First-principles data

gaseous Mg(NH2)2 (name: diamidomagnesium) was studied in binary-encounter-Bethe (BEB) theory on G0W0 levels//ωB97X-D3(BJ) (remark: not checked against measurements), where its total cross section for ionization by electron impact at 70 eV equals 8.98 Å², its total cross section for ionization by electron impact at 100 eV equals 8.58 Å², its total cross section for ionization by electron impact at 200 eV equals 6.66 Å², its total cross section for ionization by electron impact at 500 eV equals 3.84 Å² and its total cross section for ionization by electron impact at 1000 eV equals 2.31 Å².
gaseous AgCl(CNMe) (name: chloro(methyl isocyanide)silver) was studied in binary-encounter-Bethe (BEB) theory on G0W0 levels//ωB97X-D3(BJ) (remark: not checked against measurements), where its total cross section for ionization by electron impact at 70 eV equals 16.2 Å², its total cross section for ionization by electron impact at 100 eV equals 15.8 Å², its total cross section for ionization by electron impact at 200 eV equals 12.8 Å², its total cross section for ionization by electron impact at 500 eV equals 7.72 Å² and its total cross section for ionization by electron impact at 1000 eV equals 4.73 Å².
gaseous TiCpCl3 (name: trichloro(cyclopentadienyl)titanium) was studied in binary-encounter-Bethe (BEB) theory on G0W0 levels//ωB97X-D3(BJ) (remark: not checked against measurements), where its total cross section for ionization by electron impact at 70 eV equals 25.3 Å², its total cross section for ionization by electron impact at 100 eV equals 24.4 Å², its total cross section for ionization by electron impact at 200 eV equals 19.1 Å², its total cross section for ionization by electron impact at 500 eV equals 11.1 Å² and its total cross section for ionization by electron impact at 1000 eV equals 6.71 Å².
Within binary-encounter-Bethe (BEB) theory on Hartree-Fock orbitals with an ωB97M-V threshold, gaseous GaMe2(hmds) (name: (bis(trimethylsilyl)amido)dimethylgallium) (remark: not checked against measurements) is found to have a total cross section for ionization by electron impact at 70 eV of 33.9 Å², a total cross section for ionization by electron impact at 100 eV of 32.8 Å², a total cross section for ionization by electron impact at 200 eV of 25.9 Å², a total cross section for ionization by electron impact at 500 eV of 15.2 Å² and a total cross section for ionization by electron impact at 1000 eV of 9.28 Å².
Within binary-encounter-Bethe (BEB) theory on G0W0 levels//ωB97X-D3(BJ), gaseous FeCp(SiH3)(CO) (name: carbonyl(cyclopentadienyl)(silyl)iron) (remark: not checked against measurements) is found to have a total cross section for ionization by electron impact at 70 eV of 22.7 Å², a total cross section for ionization by electron impact at 100 eV of 22.5 Å², a total cross section for ionization by electron impact at 200 eV of 18.5 Å², a total cross section for ionization by electron impact at 500 eV of 11.3 Å² and a total cross section for ionization by electron impact at 1000 eV of 6.95 Å².
Within binary-encounter-Bethe (BEB) theory on G0W0 levels//ωB97X-D3(BJ), gaseous PMe2(NCO) (name: (isocyanato)dimethylphosphine) (remark: not checked against measurements) is found to have a total cross section for ionization by electron impact at 70 eV of 14.3 Å², a total cross section for ionization by electron impact at 100 eV of 14.1 Å², a total cross section for ionization by electron impact at 200 eV of 11.2 Å², a total cross section for ionization by electron impact at 500 eV of 6.64 Å² and a total cross section for ionization by electron impact at 1000 eV of 4.03 Å².
Within binary-encounter-Bethe (BEB) theory on G0W0 levels//ωB97X-D3(BJ), gaseous Fe(CO)3(PF3) (name: tricarbonyl(trifluorophosphine)iron) (remark: not checked against measurements; a ground state's spin is unsure) is found to have a total cross section for ionization by electron impact at 70 eV of 17.9 Å², a total cross section for ionization by electron impact at 100 eV of 18.8 Å², a total cross section for ionization by electron impact at 200 eV of 16.9 Å², a total cross section for ionization by electron impact at 500 eV of 11.0 Å² and a total cross section for ionization by electron impact at 1000 eV of 6.98 Å².
Within binary-encounter-Bethe (BEB) theory on G0W0 levels//ωB97X-D3(BJ), gaseous Zn(iPr)2 (name: diisopropylzinc) (remark: not checked against measurements) is found to have a total cross section for ionization by electron impact at 70 eV of 21.3 Å², a total cross section for ionization by electron impact at 100 eV of 20.8 Å², a total cross section for ionization by electron impact at 200 eV of 16.9 Å², a total cross section for ionization by electron impact at 500 eV of 10.2 Å² and a total cross section for ionization by electron impact at 1000 eV of 6.34 Å².